Formula; Space group; System; Functional; Remark; Net spin moment of the cell [μB]; Largest spin moment on one atom [μB]
zircon-type ScVO4; -; Pt atom occupying a Sc lattice site, 1-in-6 replacement; DFT-PBEsol; -; 1; 0.492
ordered In0.5Al0.5N; Pm, #6; C atom occupying a N lattice site (site 2 of 8), 6.25% C doping; DFT-PBEsol; doubtful: the k-mesh, or the interpolation on it, may be too coarse; 0.498; 0.125
delafossite CuInO2; R-3m; As substituting for O, 1 in 14; rev-vdW-DF2; -; 1; 0.161
BaZnO2; Pnma; N substituting for O (3-fold site), 1 in 16; DFT-r2SCAN; -; 1; 0.592
ScGa3Al2N6; P-4m2; neutral Al vacancy, 48-atom cell; r²SCAN+rVV10; -; 1; 0.402
tetragonal LaVO4; -; Li atom occupying a vanadium lattice site, 1-in-6 replacement; r²SCAN0; -; 4; 0.815
ZrTiSnS6; P3m1, #156; neutral missing Ti atom, supercell of 36 atoms; r²SCAN+rVV10; doubtful: the moment doesn't fit the electron count, so bands are partly filled on this k-mesh; 0.667; 0.125
ordered In0.2Ga0.4Al0.4P; Cm, #8; neutral missing P atom (next to 1 Al, 2 Ga and 1 In), supercell of 30 atoms; r²SCAN+D4; doubtful; 0.333; 0.040